DFT results

crystal & space group & case & theory & nearest-neighbor Ta-O distance (charge state +3) [Å] & displacement of Ta from the lattice site in charge state +3 [Å] & nearest-neighbor Ta-O distance (charge state +1) [Å] & displacement of Ta from the lattice site in charge state +1 [Å] \\
\hline
orthorhombic ordered Mg0.5Zn0.5O & #26 & tantalum substituting for zinc, alloy with an ordered atomic arrangement & DFT (r2SCAN) & 1.87 & 0.25 & 1.87 & 0.17 \\